Simulation summary

PBE+rVV10L predicts that a 2D sheet of Nb2Ta2SeS3Te4 (remark: doubtful: it includes the strain energy of another functional's geometry) has a heat of formation of -0.66 eV per atom.
PET-OMat-S (machine-learned potential) gives the zirconium titanium indium carbide ZrTiInC [P-6m2, hexagonal] a heat of formation of -0.69 eV per atom.
PBEsol predicts that LiCoAs [P4/nmm] has a heat of formation of -0.49 eV per atom.
PBEsol gives a sheet of alpha-SnO [P4/nmm] (1 layer) (remark: doubtful: it includes the strain energy of another functional's geometry) a heat of formation of -1.23 eV per atom.
PET-MAD-S 1.6 (machine-learned potential) gives Al2In3GaN6 [Cm] a heat of formation of -0.70 eV per atom.
PBE+D3(BJ) predicts that In8Te2Se3S3 [P3m1] has a heat of formation of -0.45 eV per atom.
MACE-MPA-0 (machine-learned potential) gives Si3GeC2O2S2 [P1, triclinic] a heat of formation of -0.71 eV per atom.
PBEsol gives Ga3Al3As4P2 [P1] a heat of formation of -0.41 eV per atom.
r2SCAN predicts that V2Nb2CN3 [Cm, monoclinic] (remark: doubtful: it includes the strain energy of another functional's geometry) has a heat of formation of -1.02 eV per atom.
LDA predicts that TiNbRu4Al2 [R-3m] has a heat of formation of -0.70 eV per atom.
LDA predicts that the niobium molybdenum vanadium silicide NbMoV8Si6 [I-42m, tetragonal] has a heat of formation of -0.55 eV per atom.
r2SCAN gives the hafnium telluride HfTe2 [P-3m1, trigonal] (remark: doubtful: it includes the strain energy of another functional's geometry) a heat of formation of -0.96 eV per atom.